{"compound": "alpha-beryllium oxide", "system": "Zn-for-Be substitution", "method": "DD-RSH-CAM", "remark": "not converged with the cell's size; the host's gap may be too wide", "charge-state transition level (1+/0) referenced to the VBM [eV]": 1.21, "charge-state transition level (1+/0) under the CBM [eV]": 10.46}
{"compound": "gaseous As(vinyl)⁺", "system": "cation of: vinylarsenic", "method": "ωB97M-V//ωB97X-D3(BJ)", "spin multiplicity of the ground state": 2}